First-principles data

monoclinic Zn8CuCa7O16 in P2_1, #4 / r2SCANh / E_f -2.23 eV atom⁻¹
hexagonal molybdenum(VI) oxide (11-20) in P6_3cm, #185 / DFT-r2SCAN / γ_surf 0.56 J/m2
hexagonal WTi3C4 in P6_3/mmc, #194 / DFT-r2SCAN / shear modulus G 218 GPa / Young's modulus E 525 GPa
monoclinic WTiO4 in P2/c, #13 / r2SCAN+U / mass density 6.69 g/cm3 / decomposition energy ΔE_d (compound minus competing phases) 96 meV atom⁻¹
rhombohedral GaRh7Fe6 in R-3, #148 / DFT-r2SCAN / largest local moment 3.42 μB / net magnetization 1.65 T / magnitude of the spin polarisation of the Fermi-level density of states 80 % / lowest energy among non-FM spin configurations, referenced to FM 39 meV per magnetic atom
ε-bismuth(III) oxide / DFT-PBEsol / magnetization M 0.00 μB per atom
orthorhombic AlCu2 (010) in Cmcm, #63 / DFT-r2SCAN / vacuum work function 4.67 eV
tetragonal lead(II,IV) oxide / DFT-HSE06 / theoretical minimum direct energy gap 2.16 eV